crystal, space group, system, theory, result
YZrB₄, "P6/mmm, No. 191", spin-orbit: if heavy, r2SCAN with the coupling to phonons, "r2SCAN electronic specific heat coefficient γ, including any spin-orbit correction 4.09 mJ/(mol K²)"
ScSbS₃, "R3c, No. 161", -, r2SCANh, theoretical Eg (direct) 2.36 eV; theoretical electronic band gap Eg with SOC included 2.24 eV; crystallographic density Dx 3.53 g cm⁻³; formation energy with respect to competing phases 62 meV per atom